DFT results

monoclinic Cu2In2Sb(100) surface (No. 12), 12.8 Å film / DFT-LDA / E_vac − E_F: 4.32 eV